DFT results

## gamma-molybdenum monocarbide in #187, sheared by +1.5% between the [1-100] and [11-20] axes
DFT (PBE) results
avg. NN distance rNN: 2.194 angstrom
shortest Mo–X distance (X in the first shell): 2.194 angstrom
longest Mo bond length in the first coordination shell: 2.203 angstrom

## ordered Hg₀.₅Zn₀.₅O in #156, constrained to the CdZnO₂ lattice
DFT (PBE) results
avg. NN distance rNN: 2.038 angstrom
⟨d⟩ from the Hg site to its 4 NNs: 2.233 angstrom

## SbFeO₃ in #161, sheared by +1.5% between the [11-20] and [0001] axes
DFT (PBEsol) results
avg. NN distance rNN: 1.952 angstrom
shortest O–X distance (X in the first shell): 1.918 angstrom
longest O bond length in the first coordination shell: 2.168 angstrom

## LaAsP₂ in #12, +3% biaxial strain in (010), no Poisson relaxation
DFT (PBEsol) results
avg. NN distance rNN: 2.525 angstrom
shortest P–X distance (X in the first shell): 2.311 angstrom
longest P bond length in the first coordination shell: 2.433 angstrom

## InSbTe₃ in #160, constrained to the BiSbTe₃ lattice
PBE+D3(BJ) results
avg. NN distance rNN: 3.005 angstrom
⟨d⟩ from the In site to its 6 NNs: 3.038 angstrom

## ordered MgIn₀.₅Al₁.₅O₄ in #8, constrained to the Cd₂InAl₃O₈ lattice
DFT (PBEsol) results
avg. NN distance rNN: 1.968 angstrom
⟨d⟩ from the Mg site to its 4 NNs: 2.020 angstrom

## B₆N₅P in #8, +1.6% biaxial strain in (001), no Poisson relaxation
rev-vdW-DF2 results
avg. NN distance rNN: 1.494 angstrom
shortest B–X distance (X in the first shell): 1.424 angstrom
longest B bond length in the first coordination shell: 1.503 angstrom

## Mn₃Co₆Ga₂Si in #139, +1% biaxial strain in (001), no Poisson relaxation
DFT (PBEsol) results
avg. NN distance rNN: 2.428 angstrom
shortest Ga–X distance (X in the first shell): 2.453 angstrom
longest Ga bond length in the first coordination shell: 2.474 angstrom

## AuPdPtSn in F-43m, on the lattice of AuCuPtSn
DFT (PBE) results
avg. NN distance rNN: 2.802 angstrom
⟨d⟩ from the Pd site to its 8 NNs: 2.802 angstrom

## Rb₂PtC₂ in #164, constrained to the K₂PtC₂ lattice
DFT (PBE) results
avg. NN distance rNN: 2.126 angstrom
⟨d⟩ from the Rb site to its 3 NNs: 3.054 angstrom

## Ca₂TiRuO₆ in #123, constrained to the Sr₂TiRuO₆ lattice
DFT (PBE) results
avg. NN distance rNN: 2.120 angstrom
⟨d⟩ from the Ca site to its 12 NNs: 2.788 angstrom

## VAlO₃ in #155, +1.5% biaxial strain in (0001), no Poisson relaxation
DFT (PBEsol) results
avg. NN distance rNN: 1.937 angstrom
shortest V–X distance (X in the first shell): 1.979 angstrom
longest V bond length in the first coordination shell: 2.076 angstrom